DFT results

Within DFT-PBE, Cs7RbPb2Cl12 [R32] (remark: doubtful) is found to have a mh* (harmonic average over directions) of 4.787 m₀.

Within r2SCAN+D3(BJ), ordered InTe0.5Se0.5 [Cm] is found to have a mh* (harmonic average over directions) of 0.199 m₀.

A sheet of HfSSe [P21/m] (3 layers) was studied in r2SCAN+D3(BJ), where its mh* (harmonic average over directions) equals 0.227 m₀.

Li4B2O5 [C2/c] was studied in DFT-PBE (remark: doubtful), where its mh* (harmonic average over directions) equals 3.305 m₀.

ordered Sn0.5Ge0.5S2 [I4_1/a] was studied in rev-vdW-DF2 (remark: doubtful), where its mh* (harmonic average over directions) equals 1.525 m₀.

NaBiSSe [R3m] was studied in AM05 (remark: doubtful), where its mh* (harmonic average over directions) equals 0.798 m₀.

Zn4ZrSnSiGeN8 [P1] was studied in DFT-PBE, where its mh* (harmonic average over directions) equals 0.621 m₀ and its formation energy referenced to the P1 phases of Zn4Sn2SiGeN8 and Zn4Zr2SiGeN8 equals 0.191 meV/atom.

Within DFT-PBE, Zn4SnGeSi2N8 [P1] (remark: doubtful) is found to have a mh* (harmonic average over directions) of 1.035 m₀.

Within DFT-r2SCAN, Hf2ZrS4Te2 [C2/m] is found to have a mh* (harmonic average over directions) of 0.323 m₀.

A two-dimensional structure of r-BN (2-layer) was studied in r2SCAN+rVV10, where its mh* (harmonic average over directions) equals 1.440 m₀.

A two-dimensional structure of ordered W0.5Mo0.5Se2 [Pmma] (2-layer) was studied in DFT (LDA), where its mh* (harmonic average over directions) equals 1.136 m₀.

ordered In0.5Ga0.5Se [R3m] was studied in DFT (LDA) (remark: doubtful: the gap is so narrow that the bands may be inverted), where its mh* (harmonic average over directions) equals 0.093 m₀.

Within DFT-r2SCAN, Zn10S6Te3Se [P1] is found to have a mh* (harmonic average over directions) of 0.379 m₀.

Within WC, Sc3B2AlN6 [Cm] (remark: doubtful) is found to have a mh* (harmonic average over directions) of 1.617 m₀.

H4MgCdO4 [C2/m] was studied in r2SCAN+rVV10, where its mh* (harmonic average over directions) equals 1.198 m₀, its G_VRH equals 34.63 GPa, its Young's modulus (Voigt–Reuss–Hill average) equals 86.72 GPa, its maximum zone-centre vibrational frequency of the computational cell equals 3802 cm-1, its formation energy referenced to the P-3m1 phases of H2CdO2 and H2MgO2 equals 13.09 meV/atom and its Poisson's ratio νH in the Hill approximation equals 0.252.

Li8SeS3 [Pm-3m] was studied in PBE+D3(BJ), where its mh* (harmonic average over directions) equals 0.672 m₀.

Sc3AlIn2N6 [Cm] was studied in optB86b-vdW (remark: doubtful), where its mh* (harmonic average over directions) equals 0.641 m₀.

Sc3Al2GaN6 [C2/m] was studied in DFT-PBEsol, where its mh* (harmonic average over directions) equals 0.271 m₀, its G_VRH equals 162.2 GPa, its Young's modulus (Voigt–Reuss–Hill average) equals 390.0 GPa, its maximum zone-centre vibrational frequency of the computational cell equals 669.0 cm-1 and its formation energy referenced to the P4/mmm phases of ScAlN2 and ScGaN2 equals -0.275 meV/atom.

A two-dimensional structure of CdCl2 [R-3m] (3-layer) was studied in r2SCAN+D3(BJ) (remark: doubtful), where its mh* (harmonic average over directions) equals 4.479 m₀.

MnZnCl4 [C2/m] was studied in rVV10, where its mh* (harmonic average over directions) equals 1.550 m₀, its G_VRH equals 12.16 GPa, its Young's modulus (Voigt–Reuss–Hill average) equals 31.76 GPa and its largest local spin magnetic moment μ_spin equals 4.351 μ_B.

RbTl3Ga4Se4Te4 [C222] was studied in DFT-PBEsol, where its mh* (harmonic average over directions) equals 0.458 m₀ and its formation energy referenced to the Fmmm phases of TlGaSeTe and RbGaSeTe equals 1.880 meV/atom.

A two-dimensional structure of ordered W0.25Mo0.75S2 [Cm] (1 monolayer) was studied in r2SCAN+rVV10 (remark: doubtful), where its mh* (harmonic average over directions) equals 2.864 m₀.

Within rev-vdW-DF2, monoclinic CrCl3 (remark: doubtful) is found to have a mh* (harmonic average over directions) of 2.475 m₀.

Within r2SCAN+rVV10, PbSnI6 [R3] is found to have a mh* (harmonic average over directions) of 0.922 m₀.